First-principles data

- ordered W0.5Mo0.5O3 (Imma): DFT (LDA) (remark: doubtful: the gap is so narrow that the bands may be crossed or inverted) calculated band gap 0.14 eV
- (11-20)-oriented NbMoN2 surface (P63/mmc), film thickness 7.3 Å: DFT-PBE calculated band gap 0.00 eV
- barium orthostannate (Ba2SnO4), (001) slab, thickness ≈ 13 Å, Sr substituted for the outermost Ba: DFT-HSE06 calculated band gap 4.23 eV
- double perovskite LiBa2ReO6 (Fm-3m): WC calculated band gap 1.88 eV